Simulation summary

Within DFT (PBEsol), a sheet of NbSnS4 (+1.5% uniaxial strain in its plane, at right angles to a shortest lattice vector) is found to have a work function of 5.72 eV.
Within MACE-MPA-0 (machine-learned potential), strontium stannate (Pm3̄m, No. 221) (using the SrRuO₃ cell parameters) is found to have a polycrystalline longitudinal sound velocity of 7.508 km s⁻¹, an isotropic aggregate VS of 4.101 km s⁻¹ and a Debye temperature (elastic) of 584.9 K.